DFT results

We ran r2SCAN-D4/SMD//B3LYP-D4 on H3PO4-induced Hf–O bond scission in Hf(OH)3-OSi(OH)3 (a cluster representing hafnium silicate) in water (3 additional explicit H₂O, etchant at 1 mol L⁻¹, path starting with binding of the new group at the metal center) (remark: this method missed its lab check; includes the metal's uptake of water; the metal may hold too few waters; forms with a further bridge, which can be much lower, were left out) and found that its relative Gibbs energy of the post-reaction complex (25 °C, separated reactants as zero) is -72.6 kJ/mol.

When the fourth transition state in the aqueous cleavage of the Zr-O bond of Zr(OSiH3)2(OH)-OSiH3 (a cluster model of a silicate of Zr) by H2O2 (keeping its O-O bond) (3 further explicit waters, etchant at 1 mol/L, a path on which the metal first binds the new group; at this point: Zr-O breaks) is calculated with B3LYP-D4/C-PCM, the Zr–O distance to the leaving group is 3.276 Å and the magnitude of the unstable-mode frequency is 77 cm⁻¹.